Simulation summary

When a C atom (in a molecule with no bond to the surface; bonded to 3 H and O) of intact adsorbed MeOH on Si(100)-(2×1), with one OH and one H on each dimer, and every OH on the same side of the row (coverage 0.85 per nm²) is calculated with PBEsol ΔSCF on r2SCAN+rVV10 geometries (remark: not checked against measurements), the core-level C 1s binding-energy shift (relative to C bonded to 3 H and O in gaseous MeOH) is -1.70 eV.
We ran HSE06-D3(BJ)//r2SCAN+rVV10 on the etch step *HfCl2 + *O + HF(g) + H2O(g) → *HfCl2-F + *O-H + H2O(g) (HF splitting its H-F bond over HfCl2 and O, with H2O as the proton's relay) on monoclinic HfO2(-111) after chlorination, carrying 2.3 terminal Cl/nm² and 6.9 bridging Cl/nm² (at a site where one Hf atom starts bonded to O at 1.98, O at 2.03, O at 2.06, O at 2.17, O at 2.31, Cl at 2.42, Cl at 2.73 Å, 1.31 nm² cell) (remark: not checked against measurements; a barrierless path may exist; a better way to the gas may need less; a higher saddle may lie on the way; includes the strain of a crowded layer) and found that its overall barrier (largest rise from any state to a later one, desorption included) is 1.92 eV.
We ran optB88-vdW//rev-vdW-DF2 on the reaction Ta(NH)Br* → Ta(HBr)N* on N-terminated ε-TaN(10-11) (remark: this method puts whole depositions too far uphill) and found that its reaction energy (each species adsorbed separately) is 2.32 eV.
We ran LAK ΔSCF on r2SCAN geometries on an O atom (neighbours Ga at 1.87 Å (which has 4 O), Ga at 1.87 Å (5 O), Ga at 1.90 Å (5 O)) in amorphous In-Ga-Zn-O (In:Ga:Zn = 2:2:1) (non-defective cell, melt-quench realization 2) (remark: not checked against measurements; a learned potential made the glass) and found that its core-level O 1s binding-energy shift (relative to its element's mean in the defect-free film) is 0.93 eV.